Computed values

- ordered Hf0.25Ti0.75C [Cmmm]: DFT-r2SCAN energy of formation -0.96 eV/atom
- Sc2Se2S [C2/m]: the study of doping limits (r²SCAN, against HSE06's band edges) n-type doping limit below the conduction-band bottom -0.47 eV, p-type doping limit above the valence-band top 0.28 eV
- Ga7WSi8O28 [P1]: DFT-r2SCAN bulk modulus 129 GPa
- ThNiBN [P4/nmm], neutral nitrogen vacancy (V_N), in the nitrogen-rich limit: DFT-r2SCAN defect formation energy 3.57 eV
- Hf15RuSi16 [Cm]: DFT-r2SCAN density 10.01 g/cm³, energy above competing phases 66 meV/atom, cohesive energy 6.30 eV/atom, states at Fermi level 0.37 per eV per atom
- BaGaN [C2/m]: r²SCANh volume 23.6 Å³/atom
- PtPb2 [I4/mcm], (110) surface plane: DFT-r2SCAN work function 3.88 eV
- Ti3Fe5P4 [Pm]: DFT-r2SCAN density 6.22 g/cm³, energy above competing phases 27 meV/atom, cohesive energy 5.05 eV/atom, states at Fermi level 0.42 per eV per atom
- BaNiO2 [Cmcm]: DFT-r2SCAN shear modulus 31 GPa, Young's modulus 82 GPa
- Lu17Al6MoO36 [P1]: DFT-HSE06 theoretical band gap 3.65 eV
- Pr3Cu4Sn4 [Immm], (114) surface plane: DFT-r2SCAN work function 3.81 eV
- inverse spinel zinc orthostannate [Imma], (110) surface plane: r²SCAN+rVV10 (remark: may be polar) surface energy 1.77 J/m2